DFT results

Q: What does DFT-PBE give for Sn substituting for Ga (next to 3 As and 1 P) in CuPt-ordered Ga₂PAs (R3m) (1 out of 14)?
A: The cell parameter a is 4.013 angstrom, the unit-cell edge length c is 19.71 angstrom, the average distance from the dopant site to its 4 nearest neighbors is 2.607 angstrom and the change in cell volume per atom is 2.985 %.

Q: What does DFT-r2SCAN give for rhombohedral Al₅P₃As₂ (R3m)?
A: The harmonic mean of the directional hole effective masses is 0.331 mₑ.